[PBE+D3(BJ)] WMo2S6 (space group Cm): lattice parameter a = 12.14 Å, lattice parameter b = 3.154 Å, lattice constant c = 9.438 Å
[GGA-PBE] Pd4Al3Si (space group R3), neutral Al-on-Si antisite, 32-atom cell (remark: doubtful): electronic density of states near the Fermi level (within about 0.4 eV) = 0.174 states/eV per atom